DFT results

| Compound | Symmetry | System | Method | Remark | Result |
|---|---|---|---|---|---|
| (0001)-oriented WZ Al0.67Sc0.33N between two shorted SrMoO3(001) electrodes terminated by SrO planes | - | 8 cation planes thick, ordered alloy with zigzag chains of the rarer cation, cubic perovskite SrMoO3 strained to fit the film, abrupt single-domain model, at the interface that the polarization points toward | r2SCAN+rVV10 | not checked against measurements; an electrode reconstructed | 2D density of Al(film)···O(electrode) close contacts 4.8 per nm²; d_min(Al_film–O_electrode) 1.77 angstrom; ⟨d⟩ of Al(film)–O(electrode) contacts 1.78 angstrom; 2D density of Sc(film)···O(electrode) close contacts 1.2 per nm²; d_min(Sc_film–O_electrode) 1.93 angstrom; ⟨d⟩ of Sc(film)–O(electrode) contacts 1.93 angstrom |
| HBr adsorbed on OH-terminated 4H-SiC(0001), with one OH on each top Si atom | - | associative (non-dissociative) adsorption at 1.02 nm⁻² | r2SCAN+rVV10 | an idealized termination | adsorption-induced deformation energy of the surface 0.05 eV; adsorbate deformation energy 0.02 eV; interaction energy (E_int) of the distorted fragments, adsorbate and surface -0.38 eV; non-local van der Waals contribution to the adsorption energy -0.12 eV; zero-point energy change upon adsorption (ΔZPE) 0.05 eV; ω_max of the adsorbate (harmonic) 2225 cm-1 |
| transformation of SiF2(OSiH3)2 plus H2O into SiH3(OH) plus SiF2(OH)(OSiH3) under aqueous conditions | - | in pure water, 1 M undissociated molecules, continuum solvation only | PBE0-D3(BJ)/SMD//B3LYP-D4 | checked against only a few measurements | ΔrG(25 °C) 7.6 kJ mol⁻¹ |
| surface reaction CH2NH2_ads → CH2NH_ads + H_ads on single-crystal W(110) | - | - | r2SCAN+rVV10//rev-vdW-DF2 | the same calculation in rev-vdW-DF2 missed its lab check | forward barrier Ea,fwd, referenced to the adsorbed reactant 0.95 eV |
| glassy InGaZnO4 | - | Ga atom (bonded to 4 O; 2.65 Å from the defect) at interstitial H (charge +1; as a hydroxyl; nearest metals Zn at 2.3 Å, Ga at 2.5 Å, Zn at 2.6 Å, Ga at 2.7 Å and Zn at 3.4 Å) | HSE06 on r2SCAN geometries | such values missed their lab check; a learned potential made the glass | ⁷¹Ga quadrupolar coupling constant C_Q 20.9 MHz |
| wurtzite AlN with Hf on 6.25% of the cation sites and compensating vacancies on 2.08% of the cation sites | - | (0001) film at +1% biaxial strain, one quasi-random Al44Hf3N48 cell, single domain | DFT (LDA) | not checked against measurements | C11 344 GPa; C12 130 GPa; C13 114 GPa; C33 279 GPa; C44 110 GPa |
| perovskite SrTiO3 with 3 Ca for Sr in 8 formula units | - | one quasi-random cell, stress-free, space group Pm | DFT-PBEsol | not checked against measurements | frequency of the lowest optical mode at Γ in the 40-atom cell without LO-TO splitting 52 cm-1; frequency of the hardest optical Γ mode in the 40-atom cell with no LO-TO correction 814 cm-1 |
| gas-phase dissociative electron attachment e⁻ + ZrCp2Me2 → ZrCp2Me + CH3⁻ | - | - | PBE0-D3(BJ)//ωB97X-D3(BJ) | not checked against measurements | thermochemical reaction threshold ΔE(0 K) 2.60 eV |
| aqueous reaction H3PO4 + [Si(O)(OH)2(OSiH3)]⁻ → [Si(O)(OH)2(OP(O)(OH)2)]⁻ + SiH3(OH) | - | in pure water, 1 M undissociated molecules, continuum solvation only | ωB97M-V/C-PCM//B3LYP-D4 | checked against only a few measurements | ΔrG(25 °C) -83.0 kJ mol⁻¹ |
| Se-site C in free-standing 1T-HfSe2 single layer | - | - | DFT-HSE06 | a charge is only barely stable | stable defect charge q (EF = midgap) -2 e; highest thermodynamically stable charge state 2 e; minimum stable defect charge q_min -2 e |
| Ta(NtBu)(NEt2)3 adsorbed on Ge(100)-(2×1), with one Cl on each dimer atom | - | coverage 0.39 per nm², intact | r2SCAN+rVV10 | not checked against measurements; the gap nearly closes, so it's sensitive to the cell and method | adsorption energy, defined as E(adsorbate/surface) − E(surface) − E(free adsorbate) -0.75 eV |
| ruthenium deposition via RuO4(g) + 4 SiH4(g) → Ru(s) + 4 SiH3OH(g) | - | - | r2SCAN+rVV10//rev-vdW-DF2 | this method missed its lab check, putting depositions too far uphill | electronic contribution to the reaction energy -9.89 eV; Gibbs free energy of reaction at 200 °C and 1 bar partial pressure of each gas -9.23 eV; Gibbs free energy of reaction at 300 °C and 1 bar partial pressure of each gas -9.19 eV; Gibbs free energy of reaction at 400 °C and 1 bar partial pressure of each gas -9.15 eV |
| 5-layer stack of BN in Ab Ca Ab Ca Ab stacking | - | site order: bottom to top, uppercase = anion | r2SCAN+rVV10 | not checked against measurements | binding energy per interface between layers 21.55 meV/Å² |
| Al3Ru2 | I4/mmm | - | DFT-PBEsol | - | a-axis length 3.0726 angstrom; c-axis lattice parameter 14.2563 angstrom |
| OH-covered monoclinic HfO2(-111) (2.3 terminal OH nm⁻², 2.3 bridging OH nm⁻²) | - | band of the O-H stretch of hydrogen-bonded OH bonded to two Hf (2 modes per cell) at the reacting site before the step O-H* + HfCl4 → O-HfCl3* + HCl, computational cell 1.3 nm² in area | r2SCAN+rVV10 | - | bond length averaged over the stretching bonds 0.997 angstrom; bond-parallel Cartesian force constant k∥ between the two bonded atoms 34.0 eV/Å²; H···O hydrogen-bond length 1.73 angstrom |
| gas-phase reaction AlCl2(NEtMe) → AlCl2(NHMe) + C2H4 | - | - | transition-state theory on ωB97M-V//PBE0-D3(BJ) | not checked against measurements | log10 of the high-pressure-limit rate constant in s⁻¹ at 200 °C -21.7; log10 of the high-pressure-limit rate constant in s⁻¹ at 300 °C -15.6; log10 of the high-pressure-limit rate constant in s⁻¹ at 400 °C -11.2 |
| amorphous In-Zn oxide (In:Zn = 1:5) | - | O atom (bonded to 1 In and 3 Zn; 3.53 Å from the defect) at interstitial H (charge -1; as H on metal; nearest metals Zn at 1.7 Å, Zn at 1.9 Å, Zn at 2.3 Å, Zn at 2.6 Å and Zn at 3.1 Å) | DFT-r2SCAN | such values missed their lab check; a learned potential made the glass; usually not the lowest form at this charge | ¹⁷O quadrupole coupling C_Q (eQV_zz/h) -1.96 MHz; η (EFG) 0.74 |
| CuHf4Si4 | C2/m | r2SCAN-relaxed structure, b < c < a | PBEsol + Boltzmann transport with a constant relaxation time | the same calculation in r2SCAN missed its lab check on Hall coefficients for a constant mean free path | ordinary Hall effect (OHE) coefficient averaged over orientations at 295 K (weak field, negative for electrons) 7.91 ×10⁻¹⁰ m³/C |
| amorphous Ta2O5 with 4.7 OH per nm² | - | reaction O-H* + HfCp2Cl2 → O-Hf(C5H5)Cl2* + CpH (HfCp2Cl2 = dichlorobis(cyclopentadienyl)hafnium), 1.27 nm² cell | r2SCAN+rVV10 | one patch of a glass that a learned potential made; the slab has a lower form | final-state (FS) bond length of the new Hf–O bond 1.90 angstrom |
| rutile TiO2 | - | (110) film at +2% biaxial strain, space group Ima2, the ideal rutile cell's axes a ≤ b, single domain at 0 K and fixed strain | DFT-PBEsol | the same calculation in r2SCAN+rVV10 missed its lab check; functionals disagree on how polar it is; the cell is polar, so this may be a frozen ferroelectric's response; undoped rutile TiO2 comes out much too soft | mean static dielectric constant ε0 338; through-thickness static relative permittivity 147; static dielectric tensor component εaa 160; b-axis static k value 160; static dielectric constant along c 690 |
| amorphous 10:1:1 indium-gallium-zinc oxide | - | O atom (bonded to 4 In; 2.96 Å from the defect) at interstitial H (charge -1; as H on metal; nearest metals In at 1.8 Å, In at 2.1 Å, In at 2.8 Å, In at 2.8 Å and In at 2.8 Å) | DFT-r2SCAN | not checked against measurements; a learned potential made the glass; usually not the lowest form at this charge; without the cell's charged background, about 0.2 eV higher per unit of positive charge; with the core hole its sign may differ | initial-state O 1s core-level shift (CLS) from the mean O binding energy in the defect-free film -0.21 eV; initial-state O 1s core-level shift (CLS) from the same atom's binding energy in the pristine structure 0.12 eV |
| α-quartz silica | - | Re-for-Si substitution | DD-RSH-CAM | - | luminescence band width at 300 K for capture of a hole by the defect with charge 0 0.89 eV |
| layered h-GaN (constrained flat) with 6.25 cat.% Ca and charge-compensating nitrogen vacancies (2.08% of N sites) | - | zero pressure, one Ga45Ca3N47 SQS | r2SCAN+rVV10 | not checked against measurements | a-axis lattice parameter 3.357 angstrom; c-axis lattice parameter 4.629 angstrom |
| interstitial H near the Si(001)/Si2N2O interface | - | site in a-Si2N2O at 4.3 Å from interface no. 2, bound to 1 N in the +1 state and to 2 Si in the -1 state | DFT-HSE06 | one site in one model; one charge is only metastable; its depth differs with its charge; this method missed its lab check | (+1/-1) charge transition level above the Si VBM 1.20 eV; Ec − E(+1/-1), Si -0.07 eV; +1/-1 CTL referenced to the VBM of amorphous Si2N2O 2.83 eV; depth of the (+1/-1) defect level below the conduction band edge of amorphous Si2N2O 2.18 eV |